Simulation summary

GaAl2P2Sb (P3m1) | DFT-PBEsol | enthalpy of formation -0.34 eV/atom
CuGe4S2Se3 (R3m, #160) | DFT-r2SCAN (remark: doubtful: it relaxed to a cell whose proportions differ from the given one's by over 8%) | enthalpy of formation -0.17 eV/atom
Ag4PdPt4 (I4/mmm, #139) | DFT (LDA) (remark: doubtful: it includes the strain energy of another functional's geometry) | enthalpy of formation 0.04 eV/atom
HgMg3S3Se (R3m, #160) | DFT-PBEsol | enthalpy of formation -1.07 eV/atom
Sn2SSe3 (P-1) | r2SCAN+rVV10 | enthalpy of formation -0.47 eV/atom
AgFO4SZn (C2/c, #15) | DFT-HSE06 | enthalpy of formation -1.43 eV/atom
AlAs2In3P2 (C2, #5) | DFT-HSE06 | enthalpy of formation -0.43 eV/atom
K2Li2SnTe4 (C222, #21) | r2SCAN+D3(BJ)-ATM | enthalpy of formation -0.92 eV/atom
Cd2MgSTe2 (Cm, #8) | PET-OMAD-S (machine-learned potential) | enthalpy of formation -0.62 eV/atom
AlNb2Ta (P4/mmm, #123) | DFT-HSE06 | enthalpy of formation -0.22 eV/atom
CaF4Sr (R-3m, #166) | DFT (LDA) (remark: doubtful: it includes the strain energy of another functional's geometry) | enthalpy of formation -4.16 eV/atom
Pt5Pd (P4/mmm) | DFT-HSE06 (remark: doubtful: it includes the strain energy of another functional's geometry) | enthalpy of formation -0.01 eV/atom
AsBi3Te6 (R3m, #160) | rev-vdW-DF2 (remark: doubtful: it includes the strain energy of another functional's geometry) | enthalpy of formation -0.16 eV/atom
B2Ta2V (P4/mbm, #127) | r2SCAN-L | enthalpy of formation -0.75 eV/atom
Co6NbTa (P4/mmm, #123) | DFT-HSE06 (remark: doubtful: it includes the strain energy of another functional's geometry) | enthalpy of formation 0.27 eV/atom
BeSSe2Zn2 (Imm2, #44) | DFT-r2SCAN | enthalpy of formation -0.90 eV/atom